Computed values

Task: estimate the r²SCAN result for ordered Ge0.5SiSn0.5C (#44).
Answer: first-shell Sn bond distance (max.) 2.401 angstrom

Task: estimate the GGA-PBEsol result for ordered Sn0.2Si0.3Ge0.5 (#5) (-2% axial strain in the [100] direction).
Answer: first-shell Sn bond distance (max.) 2.633 angstrom and mean ε_trans 0.514 %

Task: estimate the GGA-PBEsol result for K4SnO4 (#2) (under biaxial strain of -0.5% in the (001) plane).
Answer: first-shell Sn bond distance (max.) 1.991 angstrom and strain component in the direction normal to (001) 0.535 %

Task: estimate the GGA-PBEsol result for ordered Si0.5Ge0.2Sn0.3 (#8) (under biaxial strain of +1% in the (001) plane).
Answer: first-shell Sn bond distance (max.) 2.802 angstrom and strain component in the direction normal to (001) -0.789 %

Task: estimate the GGA-PBEsol result for CsSnClI2 (#47) (under biaxial strain of +0.5% in the (001) plane).
Answer: first-shell Sn bond distance (max.) 2.730 angstrom and strain component in the direction normal to (001) -0.370 %

Task: estimate the GGA-PBEsol result for Sn3Ge3N8 (Pm) (+2% biaxial strain in the (001) plane).
Answer: first-shell Sn bond distance (max.) 2.078 angstrom and strain component in the direction normal to (001) -1.574 %

Task: estimate the GGA-PBEsol result for Sn2Si3 (Cm) (+2% biaxial strain in the (001) plane).
Answer: first-shell Sn bond distance (max.) 2.835 angstrom and strain component in the direction normal to (001) -1.604 %

Q: What does GGA-PBEsol give for ordered Sn0.5Si0.25Ge0.25O2 (#47) (under biaxial strain of +0.5% in the (001) plane)?
A: The first-shell Sn bond distance (max.) is 2.065 angstrom and the strain component in the direction normal to (001) is -0.184 %.